We ran PET-MAD-S 1.6 (machine-learned potential) on a 2D form of monoclinic TaWMoSe₆ (Cm) (layer number N = 1) (remark: doubtful: it includes the strain energy of another functional's geometry) and found that its formation energy is -0.8 eV/atom.